Calculated properties

the reaction Rh(EtCp)(cod)* → Rh(cyclo[CH2CH2CHCHCH2CHCHCH])(EtCp)* + H* on Rh(211) precovered with 1.1 (EtCp) per nm² (1.78 nm² cell, cod: 1,5-cyclooctadiene) was studied in harmonic transition-state theory on RPBE//rev-vdW-DF2 (remark: an adsorbate's ring lies on the surface, and has nearly left its metal; may be too fast, as any rise to the separated fragments isn't counted; the reactant is unbound in this method, so this means little), where its log10(kf/s⁻¹) at 200 °C equals -4.4, its log10(kf/s⁻¹) at 300 °C equals -1.5 and its log10(kf/s⁻¹) at 400 °C equals 0.6. the elementary step Si3H8* → SiH3SiHSiH3* + H* on the Si termination of Mo3Si(110) at 5.9 nm⁻² I precoverage (1.35 nm² cell) was studied in harmonic transition-state theory on optB88-vdW//rev-vdW-DF2 (remark: the same calculation in rev-vdW-DF2 missed its lab check on clean surfaces' barriers; it may split as it lands; the layer rearranges into a higher form than its reference, and a lower one may exist), where its log10(kf/s⁻¹) at 200 °C equals -3.1, its log10(kf/s⁻¹) at 300 °C equals -0.8 and its log10(kf/s⁻¹) at 400 °C equals 0.8. the reaction Ru(CH2CHCHCH2)(PhEt)* + O* → Ru(cyclo[C(CHCH3)CHCHCHCHCH])(CH2CHCHCH2)* + OH* on Ru(0001) precovered with 7.5 O per nm² (1.59 nm² cell, PhEt: ethylbenzene) was studied in harmonic transition-state theory on optB88-vdW//rev-vdW-DF2 (remark: the same calculation in rev-vdW-DF2 missed its lab check on clean surfaces' barriers; an adsorbate's ring lies on the surface, and has nearly left its metal; an adsorbed state may be short-lived; the barrier may be far too high, as the path may not begin at the reactant's lowest pose; the barrier may be too low, as DFT didn't follow the whole path; may be too fast, as any rise to the separated fragments isn't counted), where its log₁₀(k1/s⁻¹), forward step, per site with θ = 1 for each adsorbed reactant, T = 200 °C equals 0.2, its log₁₀(k1/s⁻¹), forward step, per site with θ = 1 for each adsorbed reactant, T = 300 °C equals 2.3 and its log₁₀(k1/s⁻¹), forward step, per site with θ = 1 for each adsorbed reactant, T = 400 °C equals 3.9. the reaction Mo((CH3)3CN)2(N(CH3)2)2* → Mo(CH3C(CH2)(CH3)N)((CH3)3CN)(N(CH3)2)2* + H* on Mo(321) precovered with 5.4 CH3 per nm² (1.67 nm² cell) was studied in harmonic transition-state theory on r2SCAN+rVV10//rev-vdW-DF2 (remark: the same calculation in rev-vdW-DF2 missed its lab check on clean surfaces' barriers; the layer rearranges into a higher form than its reference, and a lower one may exist; an adsorbed state may be short-lived; the search may have missed a lower arrangement of the layer; may be too fast, as any rise to the separated fragments isn't counted), where its log10(kf/s⁻¹) at 200 °C equals 8.4, its log10(kf/s⁻¹) at 300 °C equals 9.2 and its log10(kf/s⁻¹) at 400 °C equals 9.7. Within harmonic transition-state theory on RPBE//rev-vdW-DF2, the reaction MoH2Cp2* → MoH2(Cp)* + (Cp)* on Si-terminated tetragonal MoSi2(112) precovered with 7.3 H per nm² (1.65 nm² cell) (remark: the surface itself rearranges; the layer rearranges into a higher form than its reference, and a lower one may exist; DFT didn't follow the whole path; may be too fast, as any rise to the separated fragments isn't counted) is found to have a log10(kf/s⁻¹) at 200 °C of -15.5, a log10(kf/s⁻¹) at 300 °C of -10.7, a log10(kf/s⁻¹) at 400 °C of -7.2 and a decadic logarithm of the reactive sticking coefficient at 300 °C in the absence of blocking by the layer of -28.9. Within harmonic transition-state theory on RPBE//rev-vdW-DF2, the reaction Cu(dmap)2* → Cu(dmap)* + dmap* on Al/Cu-terminated η2-CuAl(001) (axes b < c < a) (dmap: 1-dimethylamino-2-propoxide) (remark: the saddle has no imaginary mode on a rigid slab; it probably has a faster way to split) is found to have a log10(kf/s⁻¹) at 200 °C of 13.0, a log10(kf/s⁻¹) at 300 °C of 13.1, a log10(kf/s⁻¹) at 400 °C of 13.1, a log10 kb (s⁻¹ per site, unit coverages) at 300 °C of 3.6 and a log10 of the probability of reaction per surface impingement from the gas at 300 °C of 0.0. Within harmonic transition-state theory on optB88-vdW//rev-vdW-DF2, (CH3)2NNH2* dissociation to CH3N(CH2)NH2* + H* on NH/Ir(111) with 7.8 NH species/nm² (1.03 nm² cell) (remark: the same calculation in rev-vdW-DF2 missed its lab check on clean surfaces' barriers; the layer has a lower arrangement that the search missed; may be too fast, as any rise to the separated fragments isn't counted) is found to have a log10(kf/s⁻¹) at 200 °C of -2.3, a log10(kf/s⁻¹) at 300 °C of 0.3, a log10(kf/s⁻¹) at 400 °C of 2.1 and a decadic logarithm of the reactive sticking coefficient at 300 °C in the absence of blocking by the layer of -9.2. Within harmonic transition-state theory on rev-vdW-DF2, the reaction SiBrI3* → SiBrI2* + I* on Si-terminated Mo5Si3(110) (remark: this method missed its lab check on barriers; the barrier may be too low, as DFT didn't follow the whole path) is found to have a log10(kf/s⁻¹) at 200 °C of 9.8, a log10(kf/s⁻¹) at 300 °C of 10.3, a log10(kf/s⁻¹) at 400 °C of 10.6, a log10 kb (s⁻¹ per site, unit coverages) at 300 °C of 5.2 and a log10 of the probability of reaction per surface impingement from the gas at 300 °C of 0.0.